compound & case & method & remark & result \\
\hline
amorphous InGaZnO_x (In/Ga/Zn molar ratio 1/4/1) & Ga atom (neighbours O at 1.90, 1.95, 1.95 and 2.04 Å; H at 1.70 Å; nearest metal Zn at 2.84 Å; 1.7 Å from the defect) at an O vacancy holding one H (charge +1; as H on metal; the missing O was bonded to 1 In, 1 Ga and 1 Zn; nearest metals Ga at 2.1 Å, Zn at 2.1 Å, In at 2.7 Å, Ga at 2.7 Å and Zn at 3.1 Å) & r2SCAN & such values missed their lab check; a learned potential made the glass & ⁷¹Ga QCC (C_Q) 12.8 MHz; electric-field-gradient (EFG) asymmetry η 0.86 \\
amorphous oxide of In and Ga in the atomic ratio 1:2 & Ga atom (bonded to 5 O; 2.39 Å from the defect) at an O vacancy holding two H (charge +2; as one H on metal and a hydroxyl; the missing O was bonded to 2 In and 1 Ga; nearest metals Ga at 1.9 Å, In at 2.7 Å, Ga at 3.0 Å, Ga at 3.2 Å and In at 3.4 Å) & HSE06 on r2SCAN geometries & such values missed their lab check; a learned potential made the glass & ⁷¹Ga QCC (C_Q) 21.0 MHz \\
amorphous oxide of In and Ga in the atomic ratio 1:5 & Ga atom (neighbours O at 1.84, 1.90 and 1.90 Å; H at 1.53 Å; nearest metal Ga at 3.00 Å; 1.53 Å from the defect) at interstitial H (charge -1; as H on metal; nearest metals Ga at 1.5 Å, Ga at 2.7 Å, Ga at 2.9 Å, In at 3.2 Å and Ga at 3.3 Å) & r2SCAN & such values missed their lab check; a learned potential made the glass; usually not the lowest form at this charge; includes a lasting rearrangement of the glass & ⁷¹Ga QCC (C_Q) -28.5 MHz; electric-field-gradient (EFG) asymmetry η 0.67 \\
amorphous Ga-Zn oxide (Ga:Zn = 5:1) & Ga atom (neighbours O at 1.84, 1.89 and 1.90 Å; H at 1.53 Å; nearest metal Zn at 2.83 Å; 1.53 Å from the defect) at an O vacancy holding one H (charge +1; as H on metal; the missing O was bonded to 3 Ga; nearest metals Ga at 1.7 Å, Ga at 2.7 Å, Ga at 2.8 Å, Ga at 3.1 Å and Ga at 3.4 Å) & r2SCAN & such values missed their lab check; a learned potential made the glass & ⁷¹Ga QCC (C_Q) -29.7 MHz; electric-field-gradient (EFG) asymmetry η 0.47 \\
amorphous oxide of Ga and Zn in the atomic ratio 1:1 & Ga atom (bonded to 4 O; 2.86 Å from the defect) at an O vacancy with one H 2.5 Å away (charge -1; as H on metal; the missing O was bonded to 1 Ga and 2 Zn; the metals nearest to the vacant site are Ga at 1.6 Å, Zn at 1.7 Å, Zn at 2.2 Å, Ga at 2.9 Å and Ga at 3.3 Å) & HSE06 on r2SCAN geometries & such values missed their lab check; a learned potential made the glass; metals trap two of the electrons; the sign means little, as η is near 1 & ⁷¹Ga QCC (C_Q) 23.1 MHz \\
amorphous Ga-Zn oxide (Ga:Zn = 2:1) & Ga atom (bonded to 4 O; 2.94 Å from the defect) at interstitial H (charge +1; as a hydroxyl; nearest metals Ga at 2.3 Å, Zn at 2.5 Å, Zn at 2.5 Å, Ga at 2.9 Å and Ga at 3.1 Å) & HSE06 on r2SCAN geometries & such values missed their lab check; a learned potential made the glass & ⁷¹Ga QCC (C_Q) -8.6 MHz \\
amorphous oxide of In and Ga in the atomic ratio 2:1 & Ga atom (bonded to 5 O; 3.95 Å from the defect) at an O vacancy holding one H (charge +1; as H on metal; the missing O was bonded to 4 In; nearest metals In at 2.2 Å, In at 2.2 Å, In at 2.4 Å, In at 2.6 Å and In at 3.6 Å) & r2SCAN & such values missed their lab check; a learned potential made the glass & ⁷¹Ga QCC (C_Q) -27.9 MHz; electric-field-gradient (EFG) asymmetry η 0.21 \\
amorphous In-Ga oxide (In:Ga = 1:1) & Ga atom (bonded to 4 O; to 5 O without the defect; 3.49 Å from the defect) at interstitial H (charge -1; as a hydroxyl; nearest metals Ga at 2.6 Å, In at 2.6 Å, In at 2.6 Å, Ga at 3.1 Å and In at 3.2 Å) & r2SCAN & such values missed their lab check; a learned potential made the glass; it may ionize in a larger cell; metals trap two of the electrons, and in HSE06 such forms are almost never as stable as charge +1; includes a lasting rearrangement of the glass & ⁷¹Ga QCC (C_Q) -21.5 MHz; electric-field-gradient (EFG) asymmetry η 0.58 \\